When orthorhombic Mg2RhP (Amm2, #38) is calculated with r2SCAN, the energy of formation is -0.6 eV/atom.